First-principles data

With r²SCAN, we obtain for titanium diberyllide (P6/mmm) a formation energy of -0.16 eV per atom.
With vdW-DF-cx, we obtain for Rb2Na4Ba6Sr3Te12 (R3) a formation energy of -1.46 eV per atom.
Calculations on Ba7MgIr8F48 (P-1) with r²SCAN yield a formation energy of -2.66 eV per atom.
Calculations on Zr3Pt4As4 (P-43m) with r²SCAN yield a formation energy of -0.92 eV per atom.
Calculations on Mg2RhPd (Fm-3m) with r²SCAN yield a formation energy of -0.63 eV per atom.
With r²SCAN, we obtain for LaNi2P2 (I4/mmm) a formation energy of -1.06 eV per atom.
Calculations on NbMoInB2 (Cmcm) with r2SCAN+rVV10 yield a formation energy of -0.54 eV per atom.
Calculations on Ti2Ir3Al (P-3m1) with r²SCAN yield a formation energy of -0.93 eV per atom.
Calculations on TaW3 (Cmcm) with r²SCAN yield a formation energy of -0.09 eV per atom.
Calculations on Cd7GaSi7BAs12P4 (P1) with B3LYP yield a formation energy of -0.16 eV per atom.
Calculations on Sc2AgZn (P4/mmm) with r²SCAN yield a formation energy of -0.34 eV per atom.
With r²SCAN, we obtain for NbCo (Pm-3m) a formation energy of -0.13 eV per atom.